{"compound": "BaPbZr2O6", "space_group": "No. 25", "system": "-3% biaxial strain in the (001) plane", "method": "GGA-PBEsol", "wavenumber of the lowest-lying optical phonon at the Brillouin zone centre (negative if imaginary) [cm⁻¹]": 52.74, "mean clamped-ion dielectric constant": 5.413, "directionally averaged long-wavelength refractive index": 2.327}
{"compound": "InGaAlAs3", "space_group": "No. 156", "method": "GFN1-xTB (tight binding)", "wavenumber of the lowest-lying optical phonon at the Brillouin zone centre (negative if imaginary) [cm⁻¹]": 13.74}
{"compound": "SnSi5C6", "space_group": "No. 156", "method": "PET-OMat-S (machine-learned potential)", "wavenumber of the lowest-lying optical phonon at the Brillouin zone centre (negative if imaginary) [cm⁻¹]": 88.96}
{"compound": "In2AsP", "space_group": "P-4m2", "system": "+1.2% biaxial strain in the (001) plane", "method": "GGA-PBEsol", "wavenumber of the lowest-lying optical phonon at the Brillouin zone centre (negative if imaginary) [cm⁻¹]": 57.07}
{"compound": "NaSbSTe", "space_group": "Pmm2", "method": "PET-OMAD-S (machine-learned potential)", "wavenumber of the lowest-lying optical phonon at the Brillouin zone centre (negative if imaginary) [cm⁻¹]": -250.5}
{"compound": "t-ZrO2", "system": "-3.6% biaxial strain in the (001) plane", "method": "GGA-PBE", "wavenumber of the lowest-lying optical phonon at the Brillouin zone centre (negative if imaginary) [cm⁻¹]": 127.5}
{"compound": "ordered ZnS0.5Se0.5", "space_group": "No. 156", "system": "-1% biaxial strain in the (0001) plane", "method": "LDA", "wavenumber of the lowest-lying optical phonon at the Brillouin zone centre (negative if imaginary) [cm⁻¹]": 53.92}
{"compound": "FePtNi6", "space_group": "Pmm2", "method": "PET-OMat-S (machine-learned potential)", "wavenumber of the lowest-lying optical phonon at the Brillouin zone centre (negative if imaginary) [cm⁻¹]": 116.7}